First-principles data

USbP (space group P4/nmm) / r2SCAN+rVV10 / net spin moment: 0.00 Bohr magnetons per atom
LaGe3 (space group R-3m) / DFT (r2SCAN) / net spin moment: 0.00 Bohr magnetons per atom
Cs2SnO2S (space group Cmcm) / r2SCAN+rVV10 / net spin moment: 0.00 Bohr magnetons per atom
SrEuZr2O6 (space group Cmmm) / DFT (r2SCAN) (remark: the magnetic order is undecided) / net spin moment: 0.00 Bohr magnetons per atom
ThRh2Ge2 (space group I4/mmm) / DFT (r2SCAN) / net spin moment: 0.00 Bohr magnetons per atom
K2AgNiF6 (space group Fm-3m) / DFT (r2SCAN) / net spin moment: 0.10 Bohr magnetons per atom
silver iodide (AgI) (space group P4_2/mmc) / DFT (r2SCAN) / net spin moment: 0.00 Bohr magnetons per atom
Mg3NiN (space group Pm-3m) / DFT (r2SCAN) / net spin moment: 0.00 Bohr magnetons per atom
Nb3Si2 (space group P4/mbm) / DFT (r2SCAN) / net spin moment: 0.00 Bohr magnetons per atom
Os3C4O4Br8 (space group P-1) / r2SCAN+rVV10 / net spin moment: 0.00 Bohr magnetons per atom
betaII-lithium cobalt silicate / r2SCAN+U / net spin moment: 0.00 Bohr magnetons per atom
strontium hexafluorosilicate (SrSiF6) (space group R-3) / DFT (r2SCAN) / net spin moment: 0.00 Bohr magnetons per atom
BaP2N4 (space group Imm2) / DFT (PBE) / net spin moment: 0.00 Bohr magnetons per atom
GdCuGa (space group Pnma) / DFT (r2SCAN) / net spin moment: 2.48 Bohr magnetons per atom
Li3Fe(O2)3 (space group R-3) / r2SCAN+U / net spin moment: 0.00 Bohr magnetons per atom
Ti2VMnAs2 (space group P-4m2) / DFT (r2SCAN) / net spin moment: 0.00 Bohr magnetons per atom
Fe2Ga2S5 (space group P-3m1) / r2SCAN+rVV10 / net spin moment: 0.00 Bohr magnetons per atom
KAcMo2O8 (space group P-3m1) / hybrid DFT (HSE06) / net spin moment: 0.00 Bohr magnetons per atom
Li2BaZnSbAs (space group C2/m) / DFT (PBE) / net spin moment: 0.00 Bohr magnetons per atom
LiSr2Ag (space group Fm-3m) / DFT (r2SCAN) / net spin moment: 0.00 Bohr magnetons per atom
CsCrI3 (space group Pbcn) / r2SCAN+rVV10 / net spin moment: 0.00 Bohr magnetons per atom
Li3W3N5 (space group R3m) / DFT (r2SCAN) / net spin moment: 0.00 Bohr magnetons per atom
Ag3BiS3 (space group R3c) / r2SCAN+D4 / net spin moment: 0.00 Bohr magnetons per atom
Co5Pt13Sn2 (space group Cmmm) / DFT (PBE) / net spin moment: 0.35 Bohr magnetons per atom